Within PBEsol, the band of the symmetric Si-Cl stretch of Cl bonded to Si (mixed with the Ge-Si stretch of Si bonded to three Cl and Ge; one mode per cell) at the reacting site after the step SiCl2(g) + Cl* → SiCl3* (at a surface Ge atom next to Si) on Si(001)-(2×1):Cl surface (2.4 nm² cell) (remark: not checked against measurements; the product may have lower forms; rough, from few k-points) is found to have an IR intensity per cell summed over both in-plane directions of 110 km/mol. Within PBEsol, the band of the O-H stretch of hydrogen-bonded OH bonded to Si (one mode per cell) at the reacting site after the step O-Mo(NMe2)3* → O-MoH(NMe2)2* + MeN=CH2 (earlier: Mo(NMe2)4 binds at O-H and loses NMe2 as HNMe2) on Q³ α-cristobalite SiO$_2$(101) surface (4.9 SiOH nm⁻²) (1.6 nm² cell) (remark: not checked against measurements; the product may have lower forms; rough, from few k-points) is found to have an IR intensity per cell summed over both in-plane directions of 1100 km/mol. Within r2SCAN+rVV10, the band of the bend of CH bonded to two C and Ru (mixed with the C-C stretch of CH bonded to two C and Ru; the highest in wavenumber of 6 such; 2 modes per cell) at the reacting site before the step C5H5* + H* → CpH (earlier: CpH dissociates at a bond to H) on bare Ru(0001) surface (1.0 nm² cell) (remark: not checked against measurements) is found to have an IR band intensity per simulation cell (electric field along the surface normal) of 0.1 km/mol. The band of the bend of CH bonded to two C and Hf (mixed with the C-C stretch of CH bonded to two C and Hf; the highest in wavenumber of 5 such; 2 modes per cell) at the reacting site after the step N-H* + HfCp(NMe2)3 → N-Hf(C5H5)(NMe2)2* + HNMe2 on (0001) surface of β-Si$_3$N$_4$ bearing 6.0 NH$_2$ and 6.0 NH per square nanometer (1.5 nm² cell) was studied in PBEsol (remark: not checked against measurements; the product may have lower forms), where its IR band intensity per simulation cell (electric field along the surface normal) equals 0.5 km/mol. The band of the bend of OH bonded to two Hf (the highest in wavenumber of 5 such; one mode per cell) at the reacting site before the step O-HfCl3* + H2O → O-HfCl2(OH)* + HCl (earlier: HfCl4 binds at O-H and loses Cl as HCl) on amorphous HfO$_2$ surface with 6.7 OH groups per nm² (1.2 nm² cell) was studied in rev-vdW-DF2 (remark: not checked against measurements; one small patch, and a learned potential made the glass), where its IR band intensity per simulation cell (electric field along the surface normal) equals 5.1 km/mol. The band of the in-plane vibration of H bonded to three Mo (mixed with the up-and-down vibration of H bonded to three Mo; 2 modes per cell) at the reacting site after the step BH3 → BH2* + H* on bare Mo(110) surface (1.1 nm² cell) was studied in r2SCAN+rVV10 (remark: not checked against measurements; the product may have lower forms), where its IR band intensity per simulation cell (electric field along the surface normal) equals 0.3 km/mol. Within r2SCAN+rVV10, the band of the O-H stretch of hydrogen-bonded OH bonded to Ga and In (the lower in wavenumber of 2 such; one mode per cell) at the reacting site after the step O-H* + MoO2Cl2 → O-MoO2Cl* + HCl on amorphous InGaZnO$_4$ surface with 6.9 OH groups per nm² (1.2 nm² cell) (remark: not checked against measurements; one small patch, and a learned potential made the glass; the product may have lower forms) is found to have an IR band intensity per simulation cell (electric field along the surface normal) of 17 km/mol. Within PBEsol, the band of the antisymmetric deformation of CH3 bonded to Si (6 modes per cell) at the reacting site after the step O-H* + SiMe3(NMe2) → O-SiMe3* + HNMe2 on TiN(111), with a full layer of O in the places of the next N, and H on one O in three (0.9 nm² cell) (remark: not checked against measurements; an idealized termination; the product may have lower forms) is found to have an IR band intensity per simulation cell (electric field along the surface normal) of 14 km/mol. The band of the rock of CH3 bonded to N (the 2nd highest in wavenumber of 3 such; 3 modes per cell) at the reacting site after the step O-H* + Hf(NMe2)4 → O-Hf(NMe2)3* + HNMe2 on AlN(10-10), with one OH on each top Al and one H on each top N (0.9 nm² cell) was studied in r2SCAN+rVV10 (remark: not checked against measurements; noisy force constants; the product may have lower forms), where its IR band intensity per simulation cell (electric field along the surface normal) equals 2.4 km/mol. The band of the symmetric Hf-Cl stretch of Cl bonded to Hf (mixed with the Zn-S stretch of SH bonded to Hf and Zn; one mode per cell) at the reacting site after the step S-H* + HfCl4 → S-HfCl3* + HCl on sphalerite-type ZnS(110) with a 2:1 mix of molecular and dissociated (SH + H) H$_2$S, totaling one molecule per surface Zn (1.2 nm² cell) was studied in PBEsol (remark: not checked against measurements; the product may have lower forms; rough, from few k-points), where its IR intensity per cell summed over both in-plane directions equals 5.9 km/mol. The band of the C-C stretch of CH2 bonded to C and Si (mixed with the rock of CH3 bonded to C; the higher in wavenumber of 2 such; one mode per cell) at the reacting site after the step O-H* + Si(nPr)Cl3 → O-Si(nPr)Cl2* + HCl on hydroxylated α-Al$_2$O$_3$(0001) (15.3 bridging OH/nm²) (1.4 nm² cell) was studied in rev-vdW-DF2 (remark: not checked against measurements; the product may have lower forms), where its IR band intensity per simulation cell (electric field along the surface normal) equals 0.4 km/mol.